DFT results

We ran ωB97X-D3(BJ) on the gas-phase reaction W(CH₃)₅F + HF → W(CH₃)₄F₂ + CH₄ and found that its W-F distance (new bond in the first product) is 1.88 Å, its W-F Mayer bond order (new bond in the first product) is 0.97, its Hirshfeld charge on the W in the first product is 0.74 e, its H-C distance (new bond in the second product) is 1.10 Å and its H-C Mayer bond order (new bond in the second product) is 1.00.
When the gas-phase reaction WCl₂F₄ + HCl → WCl₃F₃ + HF is calculated with ωB97X-D3(BJ), the W-F distance (reacting bond in the first reactant) is 1.84 Å, the W-F Mayer bond order (reacting bond in the first reactant) is 1.09, the Hirshfeld charge on the W in the first reactant is 0.84 e, the H-Cl distance (reacting bond in the second reactant) is 1.28 Å and the H-Cl Mayer bond order (reacting bond in the second reactant) is 0.99.